Calculated properties

We ran DFT-r2SCAN on Fe<sub>5</sub>CoSi<sub>2</sub> (P-4m2) (remark: doubtful) and found that its volume is 11 Å³ per atom.
When Zn2Ge2PAs3 (P1) (P1 order) is calculated with DFT-PBEsol, the volume is 22 Å³ per atom.
When Mg<sub>3</sub>Ni<sub>2</sub>PdGa<sub>3</sub> (P-6) (-1% uniaxial strain along [11-20]) is calculated with PET-OMat-S (machine-learned potential), the volume is 16 Å³ per atom.
When Pd<sub>6</sub>AuLi (P4/mmm) is calculated with DFT-r2SCAN, the volume is 15 Å³ per atom.
When MoAg<sub>7</sub> (I4/mmm) is calculated with HISS (remark: not the ground state), the volume is 18 Å³ per atom.
When CuScSeTe (R3m) is calculated with DFT (LDA), the volume is 25 Å³ per atom.
We ran PET-OMat-S (machine-learned potential) on Ba<sub>2</sub>Mg<sub>4</sub>GaSn<sub>3</sub> (P-4m2) (+1.5% uniaxial strain along [001]) and found that its volume is 29 Å³ per atom.
When Ti<sub>3</sub>AlC<sub>2</sub> (titanium aluminum carbide 312) (P6<sub>3</sub>/mmc) (-3% biaxial strain in the (11-20) plane) is calculated with vdW-DF-cx, the volume is 12 Å³ per atom.
We ran DFT-PBEsol on Ni8Zn5HgGe2 (Cmmm) (+0.8% biaxial strain in the (001) plane) and found that its volume is 12 Å³ per atom.
When MgCd<sub>5</sub>S<sub>3</sub>Te<sub>3</sub> (P3m1) is calculated with DFT-r2SCAN, the volume is 30 Å³ per atom.
When BaLaFeTaO<sub>6</sub> (I-4) is calculated with DFT-r2SCAN, the volume is 13 Å³ per atom.
We ran DFT-HSE06 on KGdSeS (P2/m) and found that its volume is 28 Å³ per atom.
We ran PET-OMat-S (machine-learned potential) on Sc<sub>2</sub>TiZnN (P4/mmm) (-4.5% uniaxial strain along [001]) and found that its volume is 16 Å³ per atom.
When CoSn4 (Ccce) is calculated with HISS, the volume is 21 Å³ per atom.
When Zr2AgAuCd4 (Amm2) is calculated with MACE-MPA-0 (machine-learned potential), the volume is 21 Å³ per atom.
We ran DFT-PBEsol on ordered Mg<sub>0.2</sub>Cd<sub>0.4</sub>Hg<sub>0.4</sub>Se (I-4m2) and found that its volume is 28 Å³ per atom.
We ran DFT-PBEsol on Fe2Pt5Zn (I4/mmm) (no spin) and found that its volume is 14 Å³ per atom.
We ran DFT (LDA) on Co<sub>3</sub>Ni (P4/mmm) and found that its volume is 10 Å³ per atom.
We ran PET-OMAD-S (machine-learned potential) on Rb2SiAsP (Ima2) and found that its volume is 30 Å³ per atom.
We ran HSE06+D3 on C<sub>10</sub>H<sub>8</sub>As<sub>3</sub>O<sub>6</sub>V (C2) (remark: doubtful: it relaxed to a cell whose proportions differ from the given one's by over 8%) and found that its volume is 13 Å³ per atom.
When In<sub>6</sub>AlSb<sub>3</sub>As<sub>4</sub> (R3m) is calculated with mBEEF, the volume is 24 Å³ per atom.
When WPd<sub>7</sub> (I4/mmm) (at 3 GPa) is calculated with EAM (force field), the volume is 15 Å³ per atom.
When Zr2MnCu (Immm) is calculated with MACE-MPA-0 (machine-learned potential), the volume is 17 Å³ per atom.
We ran DFT-PBEsol on ScNbCN (P-6m2) and found that its volume is 11 Å³ per atom.